Calculated properties

Q: What does PBEsol give for NaAg2BiBr4Cl2 (P1)?
A: The average high-frequency dielectric constant is 4.730 and the orientationally averaged refractive index in the long-wavelength limit is 2.175.

Task: estimate the PBEsol result for Mg3MoP4 (Pmn21) (remark: doubtful).
Answer: average high-frequency dielectric constant 12.41 and orientationally averaged refractive index in the long-wavelength limit 3.523

Q: What does PBEsol give for Ca2Ga2Al2Se3S5 (P1) (remark: doubtful: this method may have relaxed the cell to another structure than the given one)?
A: The average high-frequency dielectric constant is 5.737.

Task: estimate the LDA result for SrCaNBr (P2/m).
Answer: average high-frequency dielectric constant 5.166 and orientationally averaged refractive index in the long-wavelength limit 2.273

Task: estimate the EV93 result for Y2Se3 (C2/m).
Answer: average high-frequency dielectric constant 6.518 and orientationally averaged refractive index in the long-wavelength limit 2.553

Q: What does r2SCAN give for CsRb4AgO2Te (P4/mmm)?
A: The average high-frequency dielectric constant is 3.295 and the orientationally averaged refractive index in the long-wavelength limit is 1.815.

Task: estimate the PBEsol result for Na2Mg2PAs (P4mm) (remark: doubtful).
Answer: average high-frequency dielectric constant 7.574 and orientationally averaged refractive index in the long-wavelength limit 2.752

Task: estimate the r2SCAN+D4 result for Mg2Cd2Zn2Te5S (C2).
Answer: average high-frequency dielectric constant 6.466 and orientationally averaged refractive index in the long-wavelength limit 2.543